First-principles data

* MnPdCu₄ (F4̄3m), neutral Mn antisite on the Pd site (MnPd), 24 atoms per supercell, pure elements as reference: HSE06 (remark: doubtful: it includes the strain energy of another functional's geometry) E_f 0.91 eV
* PdCo₇Si₂Ge₂ (Pm), neutral vacant Co site (VCo) (site 5 of 7), 24 atoms per supercell, pure elements as reference: MACE-MPA-0 (machine-learned potential) E_f 1.18 eV
* GaAlSeS (P3m1), neutral S self-interstitial (Sᵢ), 36 atoms per supercell, pure elements as reference: HSE06+D3(BJ) (remark: doubtful: it includes the strain energy of another functional's geometry) E_f 1.22 eV
* ordered Ge₀.₇₅Si₀.₂₅ (R3̄), neutral vacant Si site (VSi), supercell of 64 atoms, under silicon-rich conditions: MACE-MPA-0 (machine-learned potential) E_f 1.41 eV
* monoclinic barium carbonate (P2₁/m), neutral vacant O site (VO) (site 1 of 2), 40 atoms per supercell, pure elements as reference: PBEsol E_f 4.86 eV
* Ti₃Co₅B₂ (P4/mbm), neutral Co antisite on the B site (CoB), 40 atoms per supercell, pure elements as reference: PBEsol (remark: doubtful) E_f 1.96 eV
* ordered In₀.₇₅Ga₀.₂₅Te (Cmmm), neutral Te antisite on the Ga site (TeGa), 32 atoms per supercell, pure elements as reference: PBEsol E_f 0.72 eV
* ordered Hf₀.₅Ti₀.₅Mn₂ (F4̄3m), neutral Mn antisite on the Hf site (MnHf), 24 atoms per supercell, pure elements as reference: MS2 (remark: doubtful: it includes the strain energy of another functional's geometry) E_f 1.41 eV
* Y2CS (R-3m), neutral C vacancy, 28-atom cell, from the pure elements: PET-OMat-S (machine-learned potential) E_f 0.77 eV
* RhHg₂ (P4/mmm), neutral vacant Hg site (VHg), supercell of 24 atoms, under rhodium-rich conditions: PET-OMat-S (machine-learned potential) E_f 1.55 eV
* Hf3Ta2NbC6 (P-1), neutral Ta vacancy, 24-atom cell, from the pure elements: PBEsol E_f 7.13 eV
* YZr₃N₄ (Pm3̄m), neutral vacant Y site (VY), 32 atoms per supercell, pure elements as reference: r²SCAN (remark: doubtful) E_f 3.62 eV